DFT results

With r2SCANh, we obtain for orthorhombic tin selenide [Pnma, orthorhombic] (shear strain of +2.25% between the [100] and [001] directions) a calculated energy gap of 1.2 eV. In experiments on unstrained SnSe (Pnma), the band gap is 0.9 eV (indirect).

Calculations on rhombohedral MnCoY2O6 [R-3, rhombohedral] with r²SCAN (remark: doubtful: the run may have ended in a false, metastable or unconverged electronic or spin state) yield a calculated energy gap of 0.0 eV.

Calculations on Pb2ScBiO6 [Fm-3m] (on the lattice of Pb2ScNbO6) with HSE yield a calculated energy gap of 3.7 eV.

Calculations on HfTi2PdNi3P4 [Pm] (at 4 GPa) with SCAN yield a calculated energy gap of 0.0 eV.

Calculations on rhombohedral In2S3 (indium sulfide) [R-3c, rhombohedral] (uniaxial strain ε = +1% along [11-20]) with SCAN0 yield a calculated energy gap of 2.4 eV. Experiment gives unstrained In2S3 (β, I41/amd) a band gap of 2.0 eV.

With optB88-vdW, we obtain for monoclinic VWMo2Se5Te3 [Pm, monoclinic] (at 4.5 gigapascals) a calculated energy gap of 0.0 eV.

Calculations on WTeO6 [Cmmm] (-1.6% biaxial strain in the (100) plane) with PBE0@PBE yield a calculated energy gap of 3.8 eV.

Calculations on trigonal PtSn3S3Se5 [P3m1, trigonal] with HSEsol yield a calculated energy gap of 0.8 eV.